Calculated properties

Crystal; Symmetry; Case; Method; Remark; Defect formation energy [eV]
yttrium indate (YInO3); R32; neutral oxygen vacancy (site 2 of 2), 30-atom simulation cell, with respect to the elemental phases; r2SCAN; -; 4.8
ordered Hf0.5Zr0.5NiSn; R3m; neutral nickel antisite on the tin site (site 1 of 2), 24-atom simulation cell, with respect to the elemental phases; LDA; -; 3.4
Zn6SSe4Te; P3m1; neutral zinc self-interstitial, 36-atom simulation cell, with respect to the elemental phases; PBEsol; -; 2.2
Pb3SiC2; -; neutral silicon vacancy in a sheet, 24-atom simulation cell, with respect to the elemental phases; PBE; doubtful: it includes the strain energy of another functional's geometry; 2.0
Pb3ZrTi2O9; Pmm2; neutral Zr-on-Pb antisite (site 2 of 2), 30-atom cell, from the pure elements; r2SCAN; doubtful: it includes the strain energy of another functional's geometry; -2.1
L12 PtPd3; Pm-3m; neutral platinum vacancy, 32-atom supercell, Pt-rich conditions; MACE-MPA-0 (machine-learned potential); -; 1.4
TiZrHfN3; I4mm; neutral nitrogen vacancy (next to 4 Hf, 1 Ti and 1 Zr), 30-atom simulation cell, with respect to the elemental phases; PET-MAD-S 1.6 (machine-learned potential); -; 3.4
ordered ZnSe0.5Te0.5; P3m1; neutral tellurium vacancy, 36-atom simulation cell, with respect to the elemental phases; PET-MAD-S 1.6+D3(BJ) (machine-learned potential); -; 3.0
phenacite-type trigermanium tetranitride; -; neutral nitrogen vacancy (site 1 of 2), 28-atom supercell, Ge-rich conditions; PBEsol; -; 2.6
CsBe2BO3F2; R32; neutral Be vacancy, 36-atom cell, from the pure elements; rSCAN; doubtful: it includes the strain energy of another functional's geometry; 11.0
VGaTe4; P2/m; neutral tellurium vacancy (next to 2 Ga and 1 V), 24-atom simulation cell, with respect to the elemental phases; SevenNet-l3i5 (machine-learned potential); doubtful: it includes the strain energy of another functional's geometry; 0.6
ordered Mg0.25Cd0.25Zn0.5O; P1; neutral zinc self-interstitial, 32-atom simulation cell, with respect to the elemental phases; PET-OMat-S (machine-learned potential); -; 2.6
Ga2In4As5Sb; P3m1; neutral antimony antisite on the arsenic site (site 1 of 5), 36-atom simulation cell, with respect to the elemental phases; LDA; doubtful: it includes the strain energy of another functional's geometry; -0.1
GeSiO4; P21; neutral O interstitial, 24-atom cell, from the pure elements; PBE+D3; doubtful: it includes the strain energy of another functional's geometry; 1.7
HfSeTe; -; neutral tellurium vacancy in a sheet, supercell of 36 atoms at an in-plane biaxial strain of +4.8%, chemical potentials of the pure elements; WC; doubtful: it includes the strain energy of another functional's geometry; 2.4
ordered Al0.5Ga0.5H3; Imma; neutral hydrogen vacancy (next to 2 Ga), 32-atom simulation cell, with respect to the elemental phases; PET-MAD-S 1.6+D3(BJ) (machine-learned potential); -; 0.2
ordered Ge0.75Si0.25O2; P2; neutral oxygen vacancy (site 2 of 4), 24-atom simulation cell, with respect to the elemental phases; PBE; -; 4.0
epsilon-FeSi-type nickel monosilicide; -; neutral nickel vacancy, 32-atom supercell, Ni-rich conditions; r2SCAN; -; 1.0
carbon (C); Fd-3m; neutral fluorine interstitial, 54-atom simulation cell, with respect to the elemental phases; optB88-vdW; doubtful: it includes the strain energy of another functional's geometry; 13.2
ordered Ga0.6Al0.4P; Cm; neutral phosphorus antisite on the gallium site (site 2 of 3), 30-atom simulation cell, with respect to the elemental phases; PBEsol; -; 2.7
SnHfS4; P-3m1; neutral sulfur antisite on the tin site, 24-atom simulation cell, with respect to the elemental phases; rSCAN; doubtful: it includes the strain energy of another functional's geometry; 3.4
CrMoW2N4; Cm; neutral nitrogen vacancy (next to 3 Cr and 3 W), 24-atom simulation cell, with respect to the elemental phases; RPBE; doubtful: it includes the strain energy of another functional's geometry; 0.2
ordered Ga0.4Al0.6Sb0.8As0.2; Cm; neutral aluminum self-interstitial, 30-atom simulation cell, with respect to the elemental phases; LDA; doubtful: it includes the strain energy of another functional's geometry; 1.1
AlGa2ScO6; Cm; neutral gallium vacancy (site 1 of 2), 30-atom simulation cell, with respect to the elemental phases; PBEsol; doubtful; 8.4